DFT results

La2Mo3O12 (lanthanum(III) molybdate) (C2/c) by DFT-HSE06 => total magnetic moment per atom 0.00 Bohr magnetons per atom
Na2UTiO6 (P21/c) by DFT-r2SCAN => total magnetic moment per atom 0.00 Bohr magnetons per atom